DFT results

[DFT (r2SCAN)] Sr2CuO3 (Immm), (001) surface, 19.1 Å film (remark: doubtful): average DOS within approximately ±0.2 eV of the Fermi level = 0.118 states/eV per atom
[DFT (PBEsol)] NiCuAl2 (P4/mmm): average DOS within approximately ±0.2 eV of the Fermi level = 0.231 states/eV per atom, G_VRH = 69.68 GPa, E_VRH = 181.3 GPa, elastic stiffness constant C11 = 196.7 GPa, elastic stiffness constant C12 = 130.5 GPa, elastic stiffness constant C13 = 130.5 GPa
[DFT (r2SCAN)] (001)-oriented W2MoSi6 surface (Immm), 19.4 Å thick film: average DOS within approximately ±0.2 eV of the Fermi level = 0.319 states/eV per atom
[DFT (r2SCAN)] (110)-oriented B2 iron rhodium surface, 12.6 Å thick film: average DOS within approximately ±0.2 eV of the Fermi level = 0.601 states/eV per atom, spin polarisation near the Fermi level = -70.51 %, largest single-site spin moment (m_max) = 3.389 μB
[DFT (r2SCAN)] (10-10)-oriented hexagonal close-packed aluminum surface, 4.9 Å thick film: average DOS within approximately ±0.2 eV of the Fermi level = 0.417 states/eV per atom
[revPBE] dhcp La (P63/mmc): average DOS within approximately ±0.2 eV of the Fermi level = 1.648 states/eV per atom
[DFT (PBE)] (111)-oriented fcc gold surface, 11.8 Å thick film: average DOS within approximately ±0.2 eV of the Fermi level = 0.252 states/eV per atom
[DFT (r2SCAN)] RuCo5 (P2/m), (001) surface, 12.4 Å film: average DOS within approximately ±0.2 eV of the Fermi level = 0.838 states/eV per atom, spin polarisation near the Fermi level = -40.04 %, largest single-site spin moment (m_max) = 1.990 μB
[DFT (PBEsol)] Sc2In, (10-10) slab, thickness ~9 Å, Hf replacing the outermost Sc atoms: average DOS within approximately ±0.2 eV of the Fermi level = 1.213 states/eV per atom
[revPBE] (100)-oriented RhIrO4 surface (Cmmm), 9.6 Å thick film: average DOS within approximately ±0.2 eV of the Fermi level = 0.729 states/eV per atom
[DFT (PBE)] (001)-oriented Cr2VTe4 surface (C2/m), 6.1 Å thick film: average DOS within approximately ±0.2 eV of the Fermi level = 0.893 states/eV per atom, spin polarisation near the Fermi level = 46.26 %, largest single-site spin moment (m_max) = 2.081 μB
[DFT (LDA)] (001)-oriented Ta2NbC3 surface (Immm), 4.8 Å thick film: average DOS within approximately ±0.2 eV of the Fermi level = 0.725 states/eV per atom
[PBE+D3] alpha-AgF2 (Pbca), sheet, 2 layers: average DOS within approximately ±0.2 eV of the Fermi level = 0.553 states/eV per atom
[rev-vdW-DF2] (110)-oriented Nb2Mo3 surface (I4/mmm), 4.5 Å thick film: average DOS within approximately ±0.2 eV of the Fermi level = 1.269 states/eV per atom
[DFT (PBE)] (100)-oriented D022 titanium trialuminide surface, 7.6 Å thick film: average DOS within approximately ±0.2 eV of the Fermi level = 0.740 states/eV per atom
[PBE+D3(BJ)] NbBiCl (P3m1), free-standing 2D crystal, thickness of 2 layers: average DOS within approximately ±0.2 eV of the Fermi level = 0.550 states/eV per atom